DFT results

| crystal | case | method | remark | result |
|---|---|---|---|---|
| (001)-oriented polar orthorhombic Hf$_{0.5}$Zr$_{0.5}$O$_2$ (space group Pca2_1) between short-circuited (110)-oriented tungsten electrodes | 8 cation planes thick, ordered alloy, bcc W strained to fit the film, abrupt single-domain model, polarization counted from cubic fluorite, with Sr in place of all the outermost cations and 1 O removed for each outermost cation at its top interface, polarized toward the top interface | RPBE on r²SCAN+rVV10 geometries | the same calculation in HSE06 missed its lab check; the film became distorted at an interface | electron barrier (interface that the polarization points away from) 1.68 eV; electron barrier (interface that the polarization points toward) 2.40 eV; hole barrier (interface that the polarization points away from) 2.51 eV; hole barrier (interface that the polarization points toward) 1.79 eV |
| a shorted capacitor of polar (Pca21) HfO2 (001) between Ti-ended TiN(111) electrodes | 8 cation planes thick, rock-salt TiN strained to fit the film, abrupt single-domain model, polarization counted from cubic fluorite, with 1/2 O removed for each outermost cation at its top interface, polarized toward the top interface | RPBE on r²SCAN+rVV10 geometries | the same calculation in HSE06 missed its lab check; electrons in the film probably pin an interface's barrier | electron barrier (interface that the polarization points away from) 0.94 eV; electron barrier (interface that the polarization points toward) 0.35 eV; hole barrier (interface that the polarization points away from) 3.59 eV; hole barrier (interface that the polarization points toward) 4.18 eV |
| tetragonal P4mm PbZr$_{0.5}$Ti$_{0.5}$O$_3$(001) ferroelectric capacitor with Au(001) electrodes under short-circuit boundary conditions | film of 17 cation planes with (Zr,Ti)O$_2$ termination, ordered alloy, fcc Au strained to match the film, sharp interfaces with a single domain | PBEsol on r²SCAN+rVV10 geometries | the same calculation in HSE06 missed its lab check; sensitive to the k-mesh | electron barrier (interface that the polarization points away from) 1.75 eV; electron barrier (interface that the polarization points toward) 0.62 eV; hole barrier (interface that the polarization points away from) 0.66 eV; hole barrier (interface that the polarization points toward) 1.79 eV |
| a shorted capacitor of tetragonal (P4mm) PbTiO3 (001) between VN(001) electrodes | 16 cation planes thick, ending in TiO2 below and PbO above, rock-salt VN strained to fit the film, abrupt single-domain model, polarized toward the top interface | LDA on r²SCAN+rVV10 geometries | the same calculation in HSE06 missed its lab check; the electrode is strained by up to 5.3%; sensitive to spin; carriers spilled into the film in r2SCAN+rVV10, so barriers and fields reflect a pinned band edge, not the interface; electrons in the film probably pin an interface's barrier | electron barrier (interface that the polarization points away from) 0.02 eV; electron barrier (interface that the polarization points toward) -0.13 eV; hole barrier (interface that the polarization points away from) 1.62 eV; hole barrier (interface that the polarization points toward) 1.77 eV |
| slab of Pca2_1 Hf$_{0.5}$Zr$_{0.5}$O$_2$(001) in contact on both sides with the Si face of short-circuited CoSi$_2$(001) electrodes | 8 cation planes thick, ordered alloy, fluorite-type CoSi2 strained to fit the film, abrupt single-domain model, polarization counted from cubic fluorite, with 1/2 O added for each outermost cation at its top interface, polarized toward the top interface | PBEsol on r²SCAN+rVV10 geometries | the same calculation in HSE06 missed its lab check; the electrode is strained by up to 5.1% | electron barrier (interface that the polarization points away from) 1.22 eV; electron barrier (interface that the polarization points toward) 0.88 eV; hole barrier (interface that the polarization points away from) 2.80 eV; hole barrier (interface that the polarization points toward) 3.14 eV |
| shorted MIM capacitor with a monoclinic (P21/c) Hf$_{0.5}$Zr$_{0.5}$O$_2$(001) dielectric and Rh(110) electrodes | 8 cation planes thick, ordered alloy, clamped to the polar phase's lattice, twofold axis a along the polar phase's long axis, fcc Rh strained to fit the film, abrupt single-domain model | HSE06 band edges on the r²SCAN+rVV10 line-up | this method missed its lab check | electron barrier (mean of both interfaces) 1.86 eV; hole barrier (mean of both interfaces) 3.59 eV |
| (001)-oriented polar orthorhombic Hf$_{0.5}$Zr$_{0.5}$O$_2$ (space group Pca2_1) between short-circuited (111)-oriented palladium electrodes | idealized single-domain stack with sharp interfaces, ordered alloy film of 8 cation planes, its in-plane lattice imposed on cubic close-packed Pd, polarization taken as the change from cubic fluorite | PBEsol in Quantum ESPRESSO on r²SCAN+rVV10 geometries | the same calculation in HSE06 missed its lab check; the electrode is strained by up to 5.4% | electron barrier (interface that the polarization points away from) 2.07 eV; electron barrier (interface that the polarization points toward) 2.71 eV; hole barrier (interface that the polarization points away from) 1.98 eV; hole barrier (interface that the polarization points toward) 1.34 eV |
| polar o-phase (Pca21) Hf$_{0.5}$Zr$_{0.5}$O$_2$ (111) layer between two grounded Pt (111) contacts | 6 cation planes thick, ordered alloy, fcc Pt strained to fit the film, abrupt single-domain model, polarization counted from cubic fluorite, with Si in place of all the outermost cations at its top interface, polarized away from the top interface | PBEsol on r²SCAN+rVV10 geometries | the same calculation in HSE06 missed its lab check; an electrode reconstructed; rough, as the potential in the film isn't linear; the film became distorted at an interface | electron barrier (interface that the polarization points away from) 3.15 eV; electron barrier (interface that the polarization points toward) 2.16 eV; hole barrier (interface that the polarization points away from) 0.69 eV; hole barrier (interface that the polarization points toward) 1.69 eV |
| polar o-phase (Pca21) HfO$_2$ (111) layer between two grounded Au (111) contacts | film: 6 cation layers, single domain, electrodes: FCC Au strained to film, interfaces: abrupt, polarization reference: cubic fluorite | RPBE on r²SCAN+rVV10 geometries | the same calculation in HSE06 missed its lab check; the electrode is strained by up to 7.7%; an electrode reconstructed | electron barrier (interface that the polarization points away from) 2.41 eV; electron barrier (interface that the polarization points toward) 1.89 eV; hole barrier (interface that the polarization points away from) 2.13 eV; hole barrier (interface that the polarization points toward) 2.65 eV |
| (0001)-oriented wurtzite Ga$_{0.67}$Sc$_{0.33}$N between shorted (111)-oriented silver electrodes | 8 cation monolayers, chemically ordered with zigzag rows of the minor cation, single-domain state, abrupt contacts to fcc Ag strained onto the film | HSE06 band edges on the r²SCAN+rVV10 line-up | this method missed its lab check | electron barrier (interface that the polarization points away from) 2.75 eV; electron barrier (interface that the polarization points toward) 1.97 eV; hole barrier (interface that the polarization points away from) 1.52 eV; hole barrier (interface that the polarization points toward) 2.31 eV |
| tetragonal P4mm PbTiO$_3$(001) ferroelectric capacitor with Pt(001) electrodes under short-circuit boundary conditions | 17 cation planes thick, ending in TiO2, fcc Pt strained to fit the film, abrupt single-domain model, with Al in place of all the outermost cations at its top interface, polarized toward the top interface, reached by spontaneous reversal from the opposite polarity | RPBE on r²SCAN+rVV10 geometries | the same calculation in HSE06 missed its lab check; carriers spilled into the film in r2SCAN+rVV10, so barriers and fields reflect a pinned band edge, not the interface | electron barrier (interface that the polarization points away from) 0.56 eV; electron barrier (interface that the polarization points toward) -0.13 eV; hole barrier (interface that the polarization points away from) 1.17 eV; hole barrier (interface that the polarization points toward) 1.86 eV |
| zero-bias (short-circuit) FE-ZrO$_2$(001) (Pca2_1) capacitor with two SrO-terminated SrVO$_3$(001) contacts | 8 cation planes, electrodes of cubic perovskite SrVO$_3$ strained to the film lattice, abrupt interfaces and one polar domain, P referenced to centrosymmetric cubic fluorite | RPBE on r²SCAN+rVV10 geometries | the same calculation in HSE06 missed its lab check; the electrode is strained by up to 6.3%; sensitive to spin | electron barrier (interface that the polarization points away from) 1.25 eV; electron barrier (interface that the polarization points toward) 1.85 eV; hole barrier (interface that the polarization points away from) 2.69 eV; hole barrier (interface that the polarization points toward) 2.09 eV |
| a shorted capacitor of polar (Pca21) ZrO2 (001) between CoAl(110) electrodes | 8 cation planes thick, CsCl-type CoAl strained to fit the film, abrupt single-domain model, polarization counted from cubic fluorite | r²SCAN+rVV10 | the same calculation in HSE06 missed its lab check; the electrode is strained by up to 6.5%; sensitive to spin | electron barrier (interface that the polarization points away from) 1.12 eV; electron barrier (interface that the polarization points toward) 2.24 eV; hole barrier (interface that the polarization points toward) 2.18 eV |
| a shorted capacitor of tetragonal (P4mm) PbTiO3 (001) on SrO-ended SrRuO3(001) and under SrO-ended SrMoO3(001) | 17 cation planes thick, ending in TiO2, cubic perovskite SrRuO3 and cubic perovskite SrMoO3 strained to fit the film, abrupt single-domain model, polarized away from the top interface | TASK on r²SCAN+rVV10 geometries | the same calculation in HSE06 missed its lab check; carriers spilled into the film in r2SCAN+rVV10, so barriers and fields reflect a pinned band edge, not the interface | electron barrier (interface that the polarization points away from) 1.01 eV; electron barrier (interface that the polarization points toward) -0.42 eV; hole barrier (interface that the polarization points away from) 1.48 eV; hole barrier (interface that the polarization points toward) 2.92 eV |
| a shorted capacitor of polar (Pca21) Hf0.5Zr0.5O2 (001) on Ti-ended TiN(111) and under W(110) | 8 cation planes thick, ordered alloy, rock-salt TiN and bcc W strained to fit the film, abrupt single-domain model, polarization counted from cubic fluorite, polarized away from the top interface | PBEsol on r²SCAN+rVV10 geometries | the same calculation in HSE06 missed its lab check; the film became distorted at an interface | electron barrier (interface that the polarization points toward) 0.31 eV |
| short-circuited NiAl(001)/wz-Ga$_{0.67}$Sc$_{0.33}$N(0001)/NiAl(001) heterostructure with each electrode terminated by its Al plane | single-domain ordered alloy film of 8 cation planes, less abundant cation in zigzag chains, atomically sharp contacts to CsCl-type NiAl strained to the film | r²SCAN+rVV10 | the same calculation in HSE06 missed its lab check | electron barrier (interface that the polarization points away from) 0.86 eV; electron barrier (interface that the polarization points toward) 1.91 eV; hole barrier (interface that the polarization points away from) 2.64 eV; hole barrier (interface that the polarization points toward) 1.59 eV |
| polar o-phase (Pca21) Hf$_{0.5}$Zr$_{0.5}$O$_2$(001) with TiN(110) top and bottom contacts shorted together | single-domain ordered-alloy slab with 8 cation planes, rock-salt-structured TiN strained to match it, abrupt contacts, P = 0 for cubic fluorite | r²SCAN+rVV10 | the same calculation in HSE06 missed its lab check | electron barrier (interface that the polarization points toward) 0.58 eV |
| a shorted capacitor of wurtzite Al0.86Sc0.14N (0001) between N-ended TaN(111) electrodes | 8 cation planes thick, ordered alloy with zigzag chains of the rarer cation, rock-salt TaN strained to fit the film, abrupt single-domain model | r²SCAN+rVV10 | the same calculation in HSE06 missed its lab check; an electrode reconstructed | electron barrier (interface that the polarization points away from) 2.35 eV; electron barrier (interface that the polarization points toward) 2.30 eV; hole barrier (interface that the polarization points away from) 1.52 eV; hole barrier (interface that the polarization points toward) 1.57 eV |
| (001)-oriented polar orthorhombic HfO$_2$ (space group Pca2_1) between short-circuited (110)-oriented tungsten electrodes | 8 cation planes thick, bcc W strained to fit the film, abrupt single-domain model, polarization counted from cubic fluorite, with 1 O removed for each outermost cation at its top interface, polarized away from the top interface | LDA on r²SCAN+rVV10 geometries | the same calculation in HSE06 missed its lab check | electron barrier (interface that the polarization points away from) 1.37 eV; electron barrier (interface that the polarization points toward) 1.99 eV; hole barrier (interface that the polarization points away from) 2.97 eV; hole barrier (interface that the polarization points toward) 2.35 eV |
| short-circuited RuAl/PbTiO$_3$/RuAl (001) heterostructure with Ru-terminated RuAl and with PbTiO$_3$ in the tetragonal P4mm phase | TiO$_2$-terminated bottom, PbO-terminated top, 16 cation monolayers, CsCl-prototype RuAl electrodes strained to match the film, abrupt single-domain supercell, polarization pointing toward the top electrode | r²SCAN+rVV10 | the same calculation in HSE06 missed its lab check; the electrode is strained by up to 8.0% | electron barrier (interface that the polarization points away from) 0.79 eV; electron barrier (interface that the polarization points toward) 0.52 eV; hole barrier (interface that the polarization points away from) 1.25 eV; hole barrier (interface that the polarization points toward) 1.52 eV |
| shorted capacitor of tetragonal (P4mm) PbZr0.5Ti0.5O3 (001) between Ru(0001) electrodes | 11 cation planes thick, ending in PbO, ordered alloy, hcp Ru strained to fit the film, single domain | HSE06 band edges on the r²SCAN+rVV10 line-up | this method missed its lab check; an interface reacted | electron barrier (interface that the polarization points away from) 1.05 eV; electron barrier (interface that the polarization points toward) 1.71 eV; hole barrier (interface that the polarization points away from) 2.47 eV; hole barrier (interface that the polarization points toward) 1.81 eV |
| a shorted capacitor of polar (Pca21) Hf0.5Zr0.5O2 (001) between Mo(110) electrodes | 8 cation planes thick, ordered alloy, bcc Mo strained to fit the film, abrupt single-domain model, polarization counted from cubic fluorite, with Mg in place of all the outermost cations and 1 O removed for each outermost cation at its top interface, polarized away from the top interface | RPBE on r²SCAN+rVV10 geometries | the same calculation in HSE06 missed its lab check; the film became distorted at an interface | electron barrier (interface that the polarization points away from) 2.33 eV; electron barrier (interface that the polarization points toward) 1.21 eV; hole barrier (interface that the polarization points away from) 1.83 eV; hole barrier (interface that the polarization points toward) 2.95 eV |
| polar o-phase (Pca21) ZrO$_2$(001) with WSi$_2$(110) top and bottom contacts shorted together | 8 cation planes thick, tetragonal WSi2 strained to fit the film, abrupt single-domain model, polarization counted from cubic fluorite | RPBE on r²SCAN+rVV10 geometries | the same calculation in HSE06 missed its lab check; the electrode is strained by up to 7.2% | electron barrier (interface that the polarization points away from) 1.04 eV; electron barrier (interface that the polarization points toward) 2.07 eV; hole barrier (interface that the polarization points toward) 1.89 eV |